Simulation summary

[DD-PBE0 on HSE06 geometries] tetragonal rutile stannic oxide, Ti replacing Sn (TiSn), charge +1, spin 1/2, about C2v symmetry, nucleus: Sn with 6 O at 2.06 to 2.09 Å, 3.73 Å from the atom with the most spin, mean of 2 alike (remark: the isotropic part lacks core polarization): Fermi contact term of the ¹¹⁹Sn hyperfine interaction = 15.4 MHz, ¹¹⁹Sn dipolar hyperfine coupling T (A∥ = a_iso + 2T) = -0.42 MHz